First-principles data

crystal & space group & system & experimental value & functional & remark & result \\
\hline
InGa3O6 & R3 & - & (In0.25Ga0.75)2O3 (alloy): band gap 4.55 eV (film) & B3LYP & - & calculated maximum bandgap in the neighbourhood of the Fermi energy 3.818 eV; calculated energy gap between occupied and unoccupied states 3.818 eV \\
B2 rhodium aluminide & Pm-3m & - & - & WC & - & DOS within ~0.2 eV of E$_{F}$ 0.295 states/eV per atom; Fermi-surface average of v$_{F}$ 5.398 10⁵ m/s \\
MgCdS2 & P3m1 & (11-20) surface, 12.2 Å film & - & PBE+D3 & - & electron affinity (EA) 3.9 eV \\
rutile tin dioxide & P4$_{2}$/mnm & - & band gap 3.5 eV (n-type electrode) & SCAN & - & calculated electronic band gap 1.5 eV \\
Al4P2AsSb & R3m & (11-20) surface, 6.0 Å film & - & revPBE+D3(BJ) & doubtful: it includes the strain energy of another functional's geometry & E$_{surf}$ 1.1 J/m^2 \\
Al$_{2}$NP & R3m & H$_{\mathrm{i}}^{0}$ defect, supercell size: 28 atoms, reference: pure elements & - & TPSS & doubtful: it includes the strain energy of another functional's geometry & E$_{f}$ 1.0 eV \\
NaNbO3 & R3c & Hf substituting for Nb, 1 in 6 & - & PBE & doubtful & substitutional energy 0.6 eV \\
spinel cadmium indate & - & H$_{\mathrm{i}}^{0}$ defect, supercell of 28 atoms & - & PBE & - & calculated maximum bandgap in the neighbourhood of the Fermi energy 0.752 eV; calculated energy gap between occupied and unoccupied states 0.000 eV \\